Calculated properties

Q: What does r2SCAN+rVV10 shifted to the HSE06 gap give for ErCeK2Se4 (space group P2/m, #10)?
A: The refractive index at 589 nm (perpendicular to the ab plane) is 2.08, the refractive index at 589 nm (along b) is 2.21 and the refractive index at 589 nm (along a) is 2.21.

Q: What does r2SCAN+rVV10 shifted to the HSE06 gap give for C8H12N2S4 (space group P21/c)?
A: The refractive index at 589 nm (along b) is 1.81, the refractive index at 589 nm (at 7° from a) is 1.84 and the refractive index at 589 nm (nearly perpendicular to the ab plane) is 1.99.

Task: estimate the r2SCAN+U shifted to the HSE06 gap result for U3Ba4O10 (space group C2, #5).
Answer: refractive index at 589 nm (nearly perpendicular to the ab plane) 2.26, refractive index at 589 nm (along b) 2.27 and refractive index at 589 nm (at 7° from a) 2.38

Task: estimate the r2SCAN+U shifted to the HSE06 gap result for Ba3Mn2O8 (space group R-3m).
Answer: refractive index at 589 nm (across c) 2.06 and refractive index at 589 nm (along c) 2.09